Simulation summary

At the r2SCAN+rVV10 level, Bi(0001) on β-YF3-type YF₃(010) shows an interlayer distance at the interface of 3.03 Å.

According to r2SCAN+rVV10, Rh(111) on zircon-type HfSiO₄(100) has an interlayer distance at the interface of 2.03 Å.